Computed values

We ran r2SCAN+rVV10 on BiSb3Te6 (R3m) and found that its number of electrons in occupied 6s states per Bi atom is 2.0, its barycentre of the filled part of the Bi 6s band referenced to the valence band edge E_v is -11.16 eV, its number of electrons in occupied 6p states per Bi atom is 2.6, its number of electrons in occupied 5s states per Sb atom is 1.9, its barycentre of the filled part of the Sb 5s band referenced to the valence band edge E_v is -9.10 eV and its number of electrons in occupied 5p states per Sb atom is 2.7.
When GdYO3 (Pnma, orthorhombic) is calculated with r2SCAN, the number of electrons in occupied 2p states per O atom is 4.9 and the barycentre of the filled part of the O 2p band referenced to the valence band edge E_v is -1.66 eV.
We ran r2SCAN+rVV10 on Au(AsF6)F (P21/c, monoclinic) and found that its number of electrons in occupied 5d states per Au atom is 9.2, its barycentre of the filled part of the Au 5d band referenced to the valence band edge E_v is -1.96 eV, its number of electrons in occupied 4s states per As atom is 0.6, its barycentre of the filled part of the As 4s band referenced to the valence band edge E_v is -10.61 eV, its number of electrons in occupied 4p states per As atom is 0.9 and its barycentre of the filled part of the As 4p band referenced to the valence band edge E_v is -6.83 eV.
When Ba3Cu2Ga4 (P-6m2) is calculated with r2SCAN, the number of electrons in occupied 5p states per Ba atom is 6.0, the centre of gravity of the occupied Ba 5p states with respect to the Fermi energy is -13.76 eV, the number of electrons in occupied 3d states per Cu atom is 9.8, the centre of gravity of the occupied Cu 3d states with respect to the Fermi energy is -2.87 eV, the number of electrons in occupied 4s states per Ga atom is 1.3 and the centre of gravity of the occupied Ga 4s states with respect to the Fermi energy is -6.17 eV.
When RbTe2O6 (Fd-3m, cubic) is calculated with r2SCAN, the number of electrons in occupied 2p states per O atom is 4.8 and the centre of gravity of the occupied O 2p states with respect to the Fermi energy is -4.84 eV.
We ran r2SCAN on Au4InP10 (R3m, rhombohedral) and found that its number of electrons in occupied 5d states per Au atom is 9.6, its centre of gravity of the occupied Au 5d states with respect to the Fermi energy is -4.53 eV, its number of electrons in occupied 5s states per In atom is 1.2, its centre of gravity of the occupied In 5s states with respect to the Fermi energy is -5.79 eV, its number of electrons in occupied 5p states per In atom is 2.0 and its centre of gravity of the occupied In 5p states with respect to the Fermi energy is -3.94 eV.
When PbMnF4 (C2/c, monoclinic) is calculated with r2SCAN+U, the number of electrons in occupied 2p states per F atom is 5.7 and the barycentre of the filled part of the F 2p band referenced to the valence band edge E_v is -4.23 eV.
When Nowotny chimney-ladder Rh17Ge22 is calculated with r2SCAN, the number of electrons in occupied 4d states per Rh atom is 8.4, the centre of gravity of the occupied Rh 4d states with respect to the Fermi energy is -3.54 eV, the number of electrons in occupied 4s states per Ge atom is 1.5, the centre of gravity of the occupied Ge 4s states with respect to the Fermi energy is -9.25 eV, the number of electrons in occupied 4p states per Ge atom is 2.5 and the centre of gravity of the occupied Ge 4p states with respect to the Fermi energy is -4.15 eV.
When RbYSiO4 (P21/m, monoclinic) is calculated with r2SCAN, the number of electrons in occupied 2p states per O atom is 5.1 and the barycentre of the filled part of the O 2p band referenced to the valence band edge E_v is -1.91 eV.
When Rb2Sc2Sb2S (I4/mmm, tetragonal) is calculated with r2SCAN+rVV10, the number of electrons in occupied 5p states per Sb atom is 4.3, the centre of gravity of the occupied Sb 5p states with respect to the Fermi energy is -1.65 eV, the number of electrons in occupied 3p states per S atom is 4.8 and the centre of gravity of the occupied S 3p states with respect to the Fermi energy is -4.67 eV.
We ran r2SCAN+rVV10 on PbSb4S7 (P21/m) and found that its number of electrons in occupied 6s states per Pb atom is 1.9, its barycentre of the filled part of the Pb 6s band referenced to the valence band edge E_v is -6.85 eV, its number of electrons in occupied 6p states per Pb atom is 1.6, its number of electrons in occupied 5s states per Sb atom is 1.9, its barycentre of the filled part of the Sb 5s band referenced to the valence band edge E_v is -8.25 eV and its number of electrons in occupied 5p states per Sb atom is 2.4.
We ran r2SCAN+U on Mg3V2Si4O14 (C2/c, monoclinic) and found that its number of electrons in occupied 3d states per V atom is 3.1, its barycentre of the filled part of the V 3d band referenced to the valence band edge E_v is -2.51 eV, its number of electrons in occupied 3p states per Si atom is 0.9, its barycentre of the filled part of the Si 3p band referenced to the valence band edge E_v is -7.05 eV, its number of electrons in occupied 2p states per O atom is 5.2 and its barycentre of the filled part of the O 2p band referenced to the valence band edge E_v is -5.13 eV.
We ran r2SCAN+U on Cu2NpRuO8 (Cmmm, orthorhombic) and found that its number of electrons in occupied 4d states per Ru atom is 5.5, its barycentre of the filled part of the Ru 4d band referenced to the valence band edge E_v is -4.58 eV, its number of electrons in occupied 2p states per O atom is 4.7 and its barycentre of the filled part of the O 2p band referenced to the valence band edge E_v is -3.44 eV.
We ran r2SCAN on Rh2Ir3S8 (C2/m, monoclinic) and found that its number of electrons in occupied 4d states per Rh atom is 7.9, its centre of gravity of the occupied Rh 4d states with respect to the Fermi energy is -3.20 eV, its number of electrons in occupied 5d states per Ir atom is 7.5, its centre of gravity of the occupied Ir 5d states with respect to the Fermi energy is -3.55 eV, its number of electrons in occupied 3p states per S atom is 4.3 and its centre of gravity of the occupied S 3p states with respect to the Fermi energy is -4.59 eV.
When La3Rh4Si4 (Immm, orthorhombic) is calculated with r2SCAN, the number of electrons in occupied 3p states per Si atom is 2.8 and the centre of gravity of the occupied Si 3p states with respect to the Fermi energy is -3.21 eV.
When Ca2Cu3Ge (P63/mmc, hexagonal) is calculated with r2SCAN, the number of electrons in occupied 3d states per Cu atom is 9.8, the centre of gravity of the occupied Cu 3d states with respect to the Fermi energy is -3.11 eV, the number of electrons in occupied 4s states per Ge atom is 1.7, the centre of gravity of the occupied Ge 4s states with respect to the Fermi energy is -8.70 eV, the number of electrons in occupied 4p states per Ge atom is 4.0 and the centre of gravity of the occupied Ge 4p states with respect to the Fermi energy is -2.83 eV.
When RhGeO4 (Cmmm, orthorhombic) is calculated with r2SCAN, the number of electrons in occupied 4d states per Rh atom is 7.0, the centre of gravity of the occupied Rh 4d states with respect to the Fermi energy is -3.30 eV, the number of electrons in occupied 4s states per Ge atom is 0.6, the centre of gravity of the occupied Ge 4s states with respect to the Fermi energy is -9.00 eV, the number of electrons in occupied 4p states per Ge atom is 0.9 and the centre of gravity of the occupied Ge 4p states with respect to the Fermi energy is -5.99 eV.
When C24H22N4O6 (P-1, triclinic) is calculated with r2SCAN+rVV10, the number of electrons in occupied 2p states per C atom is 2.7, the barycentre of the filled part of the C 2p band referenced to the valence band edge E_v is -5.15 eV, the number of electrons in occupied 1s states per H atom is 0.6, the barycentre of the filled part of the H 1s band referenced to the valence band edge E_v is -6.57 eV, the number of electrons in occupied 2p states per O atom is 4.6 and the barycentre of the filled part of the O 2p band referenced to the valence band edge E_v is -3.53 eV.
When Mg2NiTa2O8 (C2/c, monoclinic) is calculated with r2SCAN+U, the number of electrons in occupied 3d states per Ni atom is 8.2, the barycentre of the filled part of the Ni 3d band referenced to the valence band edge E_v is -2.24 eV, the number of electrons in occupied 5d states per Ta atom is 2.3, the barycentre of the filled part of the Ta 5d band referenced to the valence band edge E_v is -3.88 eV, the number of electrons in occupied 2p states per O atom is 5.1 and the barycentre of the filled part of the O 2p band referenced to the valence band edge E_v is -2.60 eV.
When Ba2Au3Sn4Ge (P-4m2) is calculated with r2SCAN, the number of electrons in occupied 5p states per Sn atom is 3.0, the centre of gravity of the occupied Sn 5p states with respect to the Fermi energy is -2.95 eV, the number of electrons in occupied 4s states per Ge atom is 1.6, the centre of gravity of the occupied Ge 4s states with respect to the Fermi energy is -8.34 eV, the number of electrons in occupied 4p states per Ge atom is 2.9 and the centre of gravity of the occupied Ge 4p states with respect to the Fermi energy is -3.39 eV.
We ran r2SCAN+U on Li3Ni3FeO8 (P-1, triclinic) and found that its number of electrons in occupied 3d states per Ni atom is 8.0, its barycentre of the filled part of the Ni 3d band referenced to the valence band edge E_v is -4.05 eV, its number of electrons in occupied 3d states per Fe atom is 5.6, its barycentre of the filled part of the Fe 3d band referenced to the valence band edge E_v is -6.13 eV, its number of electrons in occupied 2p states per O atom is 5.1 and its barycentre of the filled part of the O 2p band referenced to the valence band edge E_v is -3.54 eV.
We ran r2SCAN on Sr5PtIn2 (Pbam, orthorhombic) and found that its number of electrons in occupied 5d states per Pt atom is 9.6, its centre of gravity of the occupied Pt 5d states with respect to the Fermi energy is -3.01 eV, its number of electrons in occupied 5s states per In atom is 1.7, its centre of gravity of the occupied In 5s states with respect to the Fermi energy is -5.11 eV, its number of electrons in occupied 5p states per In atom is 3.2 and its centre of gravity of the occupied In 5p states with respect to the Fermi energy is -0.93 eV.
We ran r2SCAN on K2RuTe3O12 (R-3m, rhombohedral) and found that its number of electrons in occupied 5p states per Te atom is 1.2, its barycentre of the filled part of the Te 5p band referenced to the valence band edge E_v is -7.13 eV, its number of electrons in occupied 2p states per O atom is 4.9 and its barycentre of the filled part of the O 2p band referenced to the valence band edge E_v is -3.87 eV.
When V2RuB2 (P4/mbm) is calculated with r2SCAN, the number of electrons in occupied 3d states per V atom is 3.9, the centre of gravity of the occupied V 3d states with respect to the Fermi energy is -2.86 eV, the number of electrons in occupied 4d states per Ru atom is 7.1, the centre of gravity of the occupied Ru 4d states with respect to the Fermi energy is -3.95 eV, the number of electrons in occupied 2p states per B atom is 2.6 and the centre of gravity of the occupied B 2p states with respect to the Fermi energy is -4.49 eV.
We ran r2SCAN on SrNi4Si2 (I4/mcm, tetragonal) and found that its number of electrons in occupied 3d states per Ni atom is 8.9, its centre of gravity of the occupied Ni 3d states with respect to the Fermi energy is -1.99 eV, its number of electrons in occupied 3p states per Si atom is 3.3 and its centre of gravity of the occupied Si 3p states with respect to the Fermi energy is -3.83 eV.
We ran r2SCAN on RhIr2Zn8 (Immm) and found that its number of electrons in occupied 4d states per Rh atom is 8.8, its centre of gravity of the occupied Rh 4d states with respect to the Fermi energy is -2.50 eV, its number of electrons in occupied 5d states per Ir atom is 8.7, its centre of gravity of the occupied Ir 5d states with respect to the Fermi energy is -2.51 eV, its number of electrons in occupied 3d states per Zn atom is 10 and its centre of gravity of the occupied Zn 3d states with respect to the Fermi energy is -7.40 eV.
When Cs2U3(HPO3)4(PO4)2 (C2/m, monoclinic) is calculated with r2SCAN+U, the number of electrons in occupied 5p states per Cs atom is 6.0, the barycentre of the filled part of the Cs 5p band referenced to the valence band edge E_v is -7.15 eV, the number of electrons in occupied 6d states per U atom is 1.4, the barycentre of the filled part of the U 6d band referenced to the valence band edge E_v is -5.37 eV, the number of electrons in occupied 5f states per U atom is 2.6 and the barycentre of the filled part of the U 5f band referenced to the valence band edge E_v is -0.92 eV.
We ran r2SCAN on La3AgAu (Cmcm, orthorhombic) and found that its number of electrons in occupied 5d states per La atom is 2.2, its centre of gravity of the occupied La 5d states with respect to the Fermi energy is -1.56 eV, its number of electrons in occupied 4f states per La atom is 0.1, its centre of gravity of the occupied La 4f states with respect to the Fermi energy is -1.42 eV, its number of electrons in occupied 4d states per Ag atom is 9.7 and its centre of gravity of the occupied Ag 4d states with respect to the Fermi energy is -5.17 eV.
We ran r2SCAN+rVV10 on CsKGeBr4 (I4mm, tetragonal) and found that its number of electrons in occupied 5p states per Cs atom is 6.0, its barycentre of the filled part of the Cs 5p band referenced to the valence band edge E_v is -8.25 eV, its number of electrons in occupied 3p states per K atom is 6.0, its barycentre of the filled part of the K 3p band referenced to the valence band edge E_v is -14.09 eV, its number of electrons in occupied 4s states per Ge atom is 1.9 and its barycentre of the filled part of the Ge 4s band referenced to the valence band edge E_v is -7.00 eV.
When Ba4Te3S (P2/c) is calculated with r2SCAN+rVV10, the number of electrons in occupied 3p states per S atom is 5.5 and the barycentre of the filled part of the S 3p band referenced to the valence band edge E_v is -1.38 eV.
We ran r2SCAN on K3Cd16 (P4/nnc, tetragonal) and found that its number of electrons in occupied 3p states per K atom is 6.0, its centre of gravity of the occupied K 3p states with respect to the Fermi energy is -15.43 eV, its number of electrons in occupied 4d states per Cd atom is 10 and its centre of gravity of the occupied Cd 4d states with respect to the Fermi energy is -9.23 eV.
We ran r2SCAN on La2GaSbO7 (Imma) and found that its number of electrons in occupied 4p states per Ga atom is 0.8, its barycentre of the filled part of the Ga 4p band referenced to the valence band edge E_v is -3.12 eV, its number of electrons in occupied 5s states per Sb atom is 0.7, its barycentre of the filled part of the Sb 5s band referenced to the valence band edge E_v is -8.03 eV, its number of electrons in occupied 5p states per Sb atom is 1.1 and its barycentre of the filled part of the Sb 5p band referenced to the valence band edge E_v is -4.68 eV.